Simulation summary

Na2MgUS4 (P2/m)
functional: DFT-r2SCAN
minimum magnesium–sulfur bond distance d$_{min}$: 2.65 Å
minimum uranium–sulfur bond distance d$_{min}$: 2.66 Å
minimum sodium–sulfur bond distance d$_{min}$: 2.88 Å

La$_2$Au intermetallic (C2/m)
functional: DFT-r2SCAN
minimum Au–Au interatomic distance: 3.09 Å
minimum lanthanum–gold bond distance d$_{min}$: 3.12 Å

AgPuP$_2$O$_8$ (P$\bar{1}$)
functional: DFT-r2SCAN
minimum phosphorus–oxygen bond distance d$_{min}$: 1.51 Å
minimum silver–oxygen bond distance d$_{min}$: 2.09 Å
minimum plutonium–oxygen bond distance d$_{min}$: 2.20 Å

Mn2O2(CN2) (C2/m)
functional: DFT-r2SCAN
minimum carbon–nitrogen bond distance d$_{min}$: 1.22 Å
minimum manganese–oxygen bond distance d$_{min}$: 1.83 Å

potassium mercury bromide (KHgBr) (P4/nmm)
functional: r2SCAN+rVV10
minimum Hg–Hg interatomic distance: 3.18 Å
minimum potassium–bromine bond distance d$_{min}$: 3.18 Å

Zr3Ni6Zn2 (Im-3m)
functional: DFT-r2SCAN
minimum nickel–zinc bond distance d$_{min}$: 2.42 Å
minimum zirconium–nickel bond distance d$_{min}$: 2.63 Å

copper aluminum oxide (CuAl$_2$O$_4$) (Fd$\bar{3}$m)
functional: DFT-r2SCAN
minimum aluminum–oxygen bond distance d$_{min}$: 1.91 Å
minimum copper–oxygen bond distance d$_{min}$: 1.95 Å

lithium lanthanum telluride (LiLaTe) (P$\bar{6}$m2)
functional: r2SCAN+rVV10
minimum lithium–tellurium bond distance d$_{min}$: 2.60 Å
minimum lithium–lanthanum bond distance d$_{min}$: 3.39 Å